Computed values

We ran HSE06 hybrid DFT on PbSiGe2 [No. 25] and found that its N(E) within ~0.2 eV of EF is 0.027 states/eV per atom.

We ran r2SCAN meta-GGA on PbY3C [No. 221] ((110) plane strained biaxially by -0.8%) and found that its N(E) within ~0.2 eV of EF is 0.448 states/eV per atom, its ΔE vs. the undeformed cell is 1.882 meV per atom and its mean in-plane stress σ∥ (positive = tensile) is -1.554 GPa.

When h-Al2Ti ((100) plane strained biaxially by +1.5%) is calculated with optB86b-vdW, the N(E) within ~0.2 eV of EF is 0.439 states/eV per atom.

We ran DFT-LDA on NiUP2 [No. 129] and found that its N(E) within ~0.2 eV of EF is 1.381 states/eV per atom, its spin polarisation near the Fermi level is 59.68 % and its largest local spin magnetic moment μ_spin is 0.959 μB.

When Ru5Rh3 [No. 10] (under 4 GPa pressure) is calculated with r2SCAN meta-GGA, the N(E) within ~0.2 eV of EF is 0.936 states/eV per atom.

When HfW2ZrC4 [No. 12] (keeping the ZrW2TiC4 lattice) is calculated with DFT (PBEsol), the N(E) within ~0.2 eV of EF is 0.274 states/eV per atom.

We ran LAK on Sn8PdNi [No. 21] (remark: doubtful) and found that its N(E) within ~0.2 eV of EF is 0.343 states/eV per atom.

When TiPd3Au2 [Cmmm] is calculated with HSE06 hybrid DFT, the N(E) within ~0.2 eV of EF is 0.344 states/eV per atom.

When Hf2Sn2C3O [R-3m] (at 15 GPa) is calculated with DFT-LDA, the N(E) within ~0.2 eV of EF is 0.318 states/eV per atom.

When CuNiCo4 [No. 174] is calculated with r2SCAN+SOC, the N(E) within ~0.2 eV of EF is 0.771 states/eV per atom, the largest local spin magnetic moment μ_spin is 1.896 μB and the maximum on-site orbital magnetic moment (absolute value) is 0.071 μB.

When Pb3Sn5Si2 [No. 44] is calculated with r2SCAN meta-GGA, the N(E) within ~0.2 eV of EF is 0.120 states/eV per atom.

We ran DFT (PBEsol) on CoRhIrV [No. 47] (under 2 GPa pressure) and found that its N(E) within ~0.2 eV of EF is 0.608 states/eV per atom and its avg. Fermi velocity vF is 4.156 10⁵ m/s.

When D019 Co3Mo (-3% uniaxial strain parallel to [1-100]) is calculated with PBEsol+SOC, the N(E) within ~0.2 eV of EF is 0.862 states/eV per atom, the largest local spin magnetic moment μ_spin is 0.305 μB and the maximum on-site orbital magnetic moment (absolute value) is 0.010 μB.

We ran r2SCAN meta-GGA on Ga2Ag7 [No. 164] (+2% axial strain along [0001] at fixed cross-section) and found that its N(E) within ~0.2 eV of EF is 0.262 states/eV per atom and its axial stress under uniaxial loading (tensile positive) is 2.604 GPa.

When Nb4VRu5 [P4/mmm] is calculated with GAM, the N(E) within ~0.2 eV of EF is 1.226 states/eV per atom.

When CrCa2I6 [No. 162] (under 1 GPa pressure) is calculated with rev-vdW-DF2, the N(E) within ~0.2 eV of EF is 0.506 states/eV per atom, the spin polarisation near the Fermi level is 100 % and the largest local spin magnetic moment μ_spin is 3.649 μB.

When Cu4Ag3Pt [No. 25] ((100) plane strained biaxially by +0.5%) is calculated with DFT (PBEsol), the N(E) within ~0.2 eV of EF is 0.248 states/eV per atom, the ΔE vs. the undeformed cell is 0.205 meV per atom and the mean in-plane stress σ∥ (positive = tensile) is 0.709 GPa.

We ran mBEEF on YSi2 [P6/mmm] and found that its N(E) within ~0.2 eV of EF is 0.531 states/eV per atom and its avg. Fermi velocity vF is 7.373 10⁵ m/s.

We ran PBEsol+SOC on TiMnSe4 [C2/m] and found that its N(E) within ~0.2 eV of EF is 0.425 states/eV per atom, its largest local spin magnetic moment μ_spin is 2.931 μB and its maximum on-site orbital magnetic moment (absolute value) is 0.045 μB.

We ran TM on Ni2PdCuIn2 [P-6m2] and found that its N(E) within ~0.2 eV of EF is 0.492 states/eV per atom.

When Pd6MnTa [No. 123] (under 10 GPa pressure) is calculated with DFT (PBEsol), the N(E) within ~0.2 eV of EF is 0.318 states/eV per atom, the spin polarisation near the Fermi level is 30.16 %, the largest local spin magnetic moment μ_spin is 3.878 μB, the magnetocrystalline anisotropy energy (positive for an easy axis) is 0.000 meV per atom, the magnetocrystalline anisotropy energy per unit volume (positive values favor an easy axis) is -0.002 MJ/m³ and the element-resolved orbital moment for the most magnetic element is 0.019 μB.

We ran HSE06 hybrid DFT on Ti3ZrSi3Ge [No. 6] (under +5.4% shear between [100] and [010]) and found that its N(E) within ~0.2 eV of EF is 0.255 states/eV per atom.

When Bi2FeY6 [No. 189] is calculated with r2SCAN meta-GGA, the N(E) within ~0.2 eV of EF is 0.885 states/eV per atom, the spin polarisation near the Fermi level is -17.00 %, the largest local spin magnetic moment μ_spin is 2.812 μB and the element-resolved orbital moment for the most magnetic element is 0.037 μB.

When WPd4Ag [Pmmm] is calculated with BEEF-vdW, the N(E) within ~0.2 eV of EF is 0.545 states/eV per atom.

We ran r2SCAN+SOC on ZrPt6Pd2 [No. 44] and found that its N(E) within ~0.2 eV of EF is 0.830 states/eV per atom.

We ran AM05 on AuPt [No. 166] and found that its N(E) within ~0.2 eV of EF is 0.604 states/eV per atom and its avg. Fermi velocity vF is 6.357 10⁵ m/s.

When CoV [No. 221] (+1.5% uniaxial strain parallel to [111]) is calculated with DFT (PBEsol), the N(E) within ~0.2 eV of EF is 1.072 states/eV per atom, the avg. Fermi velocity vF is 2.595 10⁵ m/s, the spin polarisation near the Fermi level is 68.16 %, the largest local spin magnetic moment μ_spin is 1.189 μB, the magnetocrystalline anisotropy energy (positive for an easy axis) is 0.001 meV per atom and the magnetocrystalline anisotropy energy per unit volume (positive values favor an easy axis) is 0.016 MJ/m³.

When GaBNAs [No. 25] is calculated with r2SCAN meta-GGA, the N(E) within ~0.2 eV of EF is 0.365 states/eV per atom and the avg. Fermi velocity vF is 5.394 10⁵ m/s.

We ran WC on Fe6CdSi [R-3m] (spins ferromagnetic) and found that its N(E) within ~0.2 eV of EF is 0.895 states/eV per atom, its spin polarisation near the Fermi level is -40.54 % and its largest local spin magnetic moment μ_spin is 2.374 μB.

When GaRuCd [No. 63] is calculated with DFT (PBEsol), the N(E) within ~0.2 eV of EF is 0.394 states/eV per atom.

We ran DFT (PBEsol) on AgZrLaN [No. 63] ((100) plane strained biaxially by -1%) and found that its N(E) within ~0.2 eV of EF is 0.668 states/eV per atom, its ΔE vs. the undeformed cell is 2.772 meV per atom and its mean in-plane stress σ∥ (positive = tensile) is -2.143 GPa.

When V2Ti2CN3 [No. 65] (+1.2% uniaxial strain parallel to [001]) is calculated with DFT (PBEsol), the N(E) within ~0.2 eV of EF is 0.516 states/eV per atom, the ΔE vs. the undeformed cell is 1.620 meV per atom and the axial stress under uniaxial loading (tensile positive) is 5.577 GPa.